* CH overlayer on Ti₅Si₃(0001) with both Si and Ti exposed, surface cell area 1.44 nm²: r²SCAN+rVV10//rev-vdW-DF2 (remark: not checked against measurements; run without spin, with rev-vdW-DF2's change with spin added) average formation energy per adsorbate at a coverage of 2.1 nm⁻², relative to gas-phase CH₄ and H₂ 0.34 eV
* amorphous InGaZnO₄ cooled from the melt at 3 K/ps, O atom (bonded to 2 Ga and 1 Zn at 1.80 to 1.90 Å), melt-quench model no. 4, without defects: HSE06 on r²SCAN geometries (remark: such values missed their lab check; a learned potential made the glass) C_Q(¹⁷O) 5.66 MHz
* Ru(0001) surface with an adatom, reaction Ru* + 2 HCOOH(g) → Ru(HCOO)2(g) + H2(g) at the added Ru atom (originally bonded to 3 Ru), 1.57 nm² surface cell: r²SCAN+rVV10 (remark: not checked against measurements) overall energy of reaction per atom etched 1.65 eV
* the reaction H2* → 2 H* on Rh(111) precovered with 1.3 acac per nm², 1.57 nm² cell, acac: acetylacetonate: RPBE//rev-vdW-DF2 E_a of the reverse step, with the products adsorbed apart as the reference 0.56 eV, apparent activation barrier, referenced to the gas-phase reactant -0.14 eV
* wurtzite Al0.67Sc0.33N with Zn on 8.33% of the cation sites and Si on 8.33% of the cation sites, stress-free, one quasi-random Al24Sc16Si4Zn4N48 cell: HSE06 (remark: the same calculation in r2SCAN+rVV10 missed its lab check) electromechanical coupling coefficient k_t² 19.8 %
* aqueous cleavage of the Si-O bond of Si(OPO(OH)2)(OSiH3)2-OSiH3 (a cluster model of SiO2) by HF, 3 added explicit waters, c(etchant) = 1 mol/L, along the associative path: r²SCAN-D4/SMD//B3LYP-D4 (remark: this method missed its lab check) relative free energy of the product complex (PC) at 25 °C, with the sum of the isolated reactants set to zero -20.7 kJ/mol
* amorphous Al2O3 with 7.2 F per nm², Si atom (bonded to 3 H and N) of intact adsorbed SiH3(NiPr2), coverage 0.90 per nm²: PBEsol ΔSCF on r²SCAN+rVV10 geometries (remark: not checked against measurements; one small patch, and a learned potential made the glass; the surface is metastable, as it has a lower form; a bond of the surface opens) Si 2p3/2 core-level shift with respect to gaseous SiH₃(NiPr₂) (its Si bound to 3 H and N) 1.30 eV
* a-SiO₂ slab with 4.1 surface OH per nm², reaction O-H* + HfCp(NMe2)3 → O-Hf(C5H5)(NMe2)2* + HNMe2 (HfCp(NMe2)3 = (cyclopentadienyl)tris(dimethylamido)hafnium) at a full inhibitor layer of HCOOH (bound by HCOOH + OH* → CHO2* + H2O; 4.1 per nm²), less one molecule per cell,, A = 1.45 nm², P = 10 Pa: transition-state theory on rev-vdW-DF2//r²SCAN+rVV10 (remark: not checked against measurements; from a constrained structure, not a true saddle; one patch of a glass that a learned potential made; other bonds change too; the slab has a lower form; with estimated vibrations) log10 of the reverse rate constant in s⁻¹ at 250 °C 11.4, log10 of the fraction of impinging molecules that react at 250 °C 0.0
* ReCoB (Pnma), relaxed using the r2SCAN functional, b the shortest axis and c the longest: r²SCAN + Boltzmann transport with a constant mean free path (remark: this method missed its lab check; a component's sign depends on the scattering that is assumed; so anisotropic that a polycrystal's value can lie far from the mean) ordinary Hall coefficient for B ∥ a and ω_cτ ≪ 1 at 295 K (R_H < 0 for electrons) -1.26 ×10⁻¹⁰ m³/C, ordinary Hall coefficient R_0 at 295 K in a weak field parallel to b (negative for electron-like carriers) -5.24 ×10⁻¹⁰ m³/C, ordinary weak-field Hall coefficient at 295 K with the field along the c axis (negative for electron-like carriers) 0.567 ×10⁻¹⁰ m³/C, directionally averaged low-field Hall coefficient R_0 at T = 295 K -1.98 ×10⁻¹⁰ m³/C
* Si₂₇C₁₈O₄₅H₅₄ model of organosilicate glass (SiCOH) with a methyl-to-silicon ratio of 2:3, one triplet O2 molecule, TS geometry at one supercell's bottleneck, centred 1.87 Å from the nearest atom of the empty host, with a closest O–H contact of 2.54 Å: r²SCAN+rVV10 (remark: the glass is a bond-switching model; the search can miss sites where the gas takes an electron or reacts; what the saddle joins is unconfirmed) maximum guest harmonic frequency in the frozen-host approximation 1630 cm⁻¹, 2nd highest harmonic frequency from the guest-only partial Hessian 110 cm⁻¹, 3rd highest harmonic frequency from the guest-only partial Hessian 80 cm⁻¹, 4th highest harmonic eigenfrequency of the guest with the glass immobilised 70 cm⁻¹, 5th highest harmonic eigenfrequency of the guest with the glass immobilised 60 cm⁻¹
* interstitial hydrogen in an m-ZrO₂(010) stack contacted on both sides by TiN(001) electrodes, with an O excess of 5.5 nm⁻², monoclinic ZrO₂ side of interface 1, 7.6 Å from the outer electrode plane, sheet density 9.2×10¹³ cm⁻²: HSE06 (remark: one site in one model) q at E_F of the electrode 1 e, Bader charge transfer from defect to electrode, in electrons gained by the electrode 0.39, shortest bond length of the H atom, to O 0.960 Å, net atomic charge of H from Bader analysis 0.59 e
* a-HfO₂ slab with 6.7 surface OH per nm², reaction PH3 → PH2* + H*, 1.19 nm² supercell: rev-vdW-DF2//r²SCAN+rVV10 (remark: not checked against measurements; one patch of a glass that a learned potential made; other bonds change too) ΔE, separated reactants → adsorbed products 1.25 eV
* gas-phase dissociative ionization e⁻ + GaMeBr2 → GaMeBr + Br⁺ + 2 e⁻: ωB97M-V//ωB97X-D3(BJ) (remark: not checked against measurements) thermochemical onset at 0 K 15.40 eV
* F + Ir system (two neutral atoms in free space), lowest electronic state found, head-on collision, vs. center-of-mass energy: scalar-relativistic CCSD(T) (remark: not checked against measurements; lacks spin-orbit coupling, which matters here) classical turning point at 1 eV 1.434 Å, classical turning point at 3 eV 1.385 Å, classical turning point at 10 eV 1.278 Å, classical turning point at 30 eV 1.124 Å, classical turning point at 100 eV 0.906 Å, classical turning point at 300 eV 0.703 Å
* dissociative ionization of gaseous B(O)H into BO + H⁺ + 2 e⁻ by electron impact: ωB97M-V//ωB97X-D3(BJ) (remark: not checked against measurements) thermochemical onset at 0 K 18.31 eV
* one Pb atom on free-standing pristine monolayer 1T-SnS2: rev-vdW-DF2 on r²SCAN+rVV10 geometries (remark: the same calculation in r2SCAN+rVV10 missed its lab check; may not be converged; the highest hop lies on one face, not in the crossing) ΔE_TS for atom permeation, referenced to the gas-phase atom -0.81 eV
* the gas-phase dissociative electron attachment e⁻ + MnH2 → MnH⁻ + H: CCSD(T)//ωB97X-D3(BJ) (remark: not checked against measurements) thermochemical onset at 0 K 2.18 eV
* O vacancy near the monoclinic-HfO₂(001)/amorphous-SiO₂ interface, 3.5 Å into monoclinic HfO₂ from interface 2, site bonded to 3 Hf: r2SCAN (remark: one site in one model; a nearby site is lower; a lower state of another sort isn't counted; the same calculation in HSE06 missed its lab check) defect level (+1/0) measured from the valence band edge of monoclinic HfO₂ 3.33 eV
* gas-phase dissociative ionization e⁻ + InH2(NHMe) → InH2 + NHMe⁺ (rearranged) + 2 e⁻: B2GP-PLYP-D3(BJ)//ωB97X-D3(BJ) (remark: not checked against measurements) thermochemical onset at 0 K 8.95 eV
* gas-phase reaction RhF3 → RhF2 + F: PBE0-D3(BJ) (remark: not checked against measurements) Δ_rH(298 K) 245.6 kJ/mol, entropy of reaction at 298 K and 1 bar 113 J/(mol K)
* beta-Si₃N₄, Mg–H complex (Mg_Si–Hᵢ), charge -1, C1 symmetry, local vibrational mode: the 3rd highest of 3 found about its light atoms, mostly of atoms other than the defect's H, in a phonon gap: r2SCAN (remark: its lab check passed, but had no case like this; further local modes may be missing; may lie within the host's longitudinal optical band) harmonic wavenumber shift Δν for ¹⁵N-for-¹⁴N substitution at one nitrogen atom 1.04 Å from the defect's hydrogen -12.3 cm⁻¹
* the gas-phase dissociative electron attachment e⁻ + CH2FCF2 → CH2FCF + F⁻, parent molecule: 1,1,2-trifluoroethyl radical: r²SCAN-D4//ωB97X-D3(BJ) (remark: not checked against measurements) thermochemical onset at 0 K 1.62 eV
* the reaction TaH(Cp)* → TaH* + (Cp)* on Si-terminated TaSi2(10-12): rev-vdW-DF2 (remark: this method missed its lab check) reaction barrier measured from the adsorbed reactant 2.91 eV
* CoCp2 adsorbed on bare Si(100), with buckled dimers (p(2×2)), non-dissociative adsorption, θ = 0.85 nm⁻²: ωB97M-V//r²SCAN+rVV10 (remark: the same calculation in r2SCAN+rVV10 missed its lab check; partly dissociated, with a bond stretched by over 18%) adsorption energy (negative if bound) -2.33 eV